compound	symmetry	system	method	remark	result
MoOCl4* + SiCl3* → MoOCl3* + SiCl4* on Mo/Si-terminated t-MoSi2(110)	-	-	rev-vdW-DF2	this method missed its lab check	activation energy E_a (reference: reactants adsorbed separately) 0.64 eV
Sn-alloyed polar Pca2₁ Hf0.5Zr0.5O2 with Sn on 6.25% of cation sites	-	(111) film at -2% biaxial strain, one quasi-random Hf15Zr15Sn2O64 cell, uniform polarization reversal with oxygen crossing the cation planes, through Pbcm	LDA	not checked against measurements	ferroelectric switching barrier 126.5 meV per formula unit; energy of the switched state referenced to the as-built state, dopants staying on the same sites -2.2 meV per formula unit; ½ΔP on switching, c-axis component 66.0 μC cm⁻²
pristine GaN(10-10)	-	O atom (bonded to C, and to Ga of the surface) of intact adsorbed Mo(CO)6, coverage 1.01 per nm²	PBEsol ΔSCF on r²SCAN+rVV10 geometries	its lab check passed, but had no case like this	O 1s core-level binding energy (CLBE, from the surface's pre-adsorption vacuum level, aligned to one measured peak) 536.97 eV
silicon-I	-	substitutional In impurity neighboring a substitutional Bi impurity, in its lowest form at each charge	HSE06	-	relaxation volume of the defect with charge 0 25.8 Å^3; biaxial strain coefficient of the formation energy, (001) plane, tensile strain positive, charge state q = 0 -199 meV/%; strain derivative of the defect formation energy for uniaxial stress along [110] (tensile strain positive), charge state 0, minimum over defect orientations -99 meV/%; strain sensitivity of the defect formation energy under [110] uniaxial tensile stress, signed maximum over orientations (q = 0) -87 meV/%
atomic H on Co/Si-terminated CoSi(100) precovered with 1.9 cyclopentadienyl (Cp) groups per nm²	-	1.56 nm² cell	r²SCAN+rVV10//rev-vdW-DF2	the same calculation in rev-vdW-DF2 missed its lab check on clean surfaces; the slab's lower magnetic state isn't used; the clean surface's cell may differ in width	change in E_ads with respect to the pristine surface (positive = less strongly bound) -0.05 eV
SiGe etching by aqueous HF2⁻ plus NH4⁺ (cluster Ge(SiH3)2(OH)-SiH3, Ge-Si bond broken)	-	3 further explicit waters, etchant at 1 mol/L, its parts already together, direct path with no adduct	ωB97M-V/SMD//B3LYP-D4	this method missed its lab check; no saddle was found, so a constrained structure stands in for it	electronic energy of TS1 relative to separated reactants, Ge–F forming and Ge–Si breaking 103.2 kJ/mol
gas-phase ligand exchange Pt(CH3)3Cp + AlCl3 → Pt(CH3)2CpCl + Al(CH3)Cl2	-	-	ωB97X-D3(BJ)	-	distance between the newly bonded Pt and Cl atoms in the first product 2.31 angstrom; BO_Mayer(Pt–Cl) of the new bond in product 1 0.82; charge on Pt in the first product from Hirshfeld population analysis 0.49 e; d(Al–C) of the new bond in the second product 1.93 angstrom; Mayer's bond order for the new aluminum-carbon bond in the second-listed product 1.13; net charge on Al in the second product from Hirshfeld population analysis 0.56 e
α-aluminium oxide	-	Al vacancy neighboring Hf substituting for Al, charge 0, spin 1, about C1 symmetry, nucleus: Hf with 6 O at 1.90 to 2.25 Å, part of the defect, 3.48 Å from the atom with the most spin	DD-PBE0 on HSE06 geometries	the isotropic part lacks core polarization	¹⁷⁷Hf Fermi contact hyperfine interaction -0.42 MHz; axial part (A∥ − A_iso)/2 of the ¹⁷⁷Hf hyperfine tensor 0.04 MHz
α-quartz silicon dioxide	-	Zr substituting for Si neighboring As substituting for Si, charge 0, spin 1/2, about C1 symmetry	DD-PBE0 on HSE06 geometries	this charge is never the stable one	sum of As atomic spin populations 0.45 electrons; sum of O atomic spin populations 0.53 electrons; sum of Si atomic spin populations 0.02 electrons; sum of Zr atomic spin populations 0.00 electrons
clean Cu(100)	-	C atom (in C6H5CoO; bonded to O and Co, and to 2 Cu of the surface) of the adsorbed product of the step CoCp(CO)2 → Co(C5H5)(CO)* + CO*, coverage 0.99 per nm²	r²SCAN on r²SCAN+rVV10 geometries	the product may have lower forms	initial-state Bader charge of C (no core hole) 0.64 e; Bader charge of C with the core hole (hole charge included) -0.06 e; adsorbate Bader electron gain in the core-hole state (overstates charge transfer) 0.97
P21/c Hf0.75Zr0.25O2 with 12.5% of the cations replaced by Ga, charge-balanced by O vacancies at 3.12% site concentration	-	stress-free, one quasi-random Hf21Zr7Ga4O62 cell	LDA	not checked against measurements	mean high-frequency relative permittivity 4.94
cubic titanium mononitride (TiN)	Fm-3m, No. 225	(100) cleavage through a layer of interstitial O, 2.79 O per nm² or 1 per 4 primitive cells of the plane, neutral cell, cut between atomic planes 2.12 Å apart, with Ti and N outermost on both sides, with O on the relaxed surface after cleaving	r²SCAN	-	work function φ (of the face with O) 5.55 eV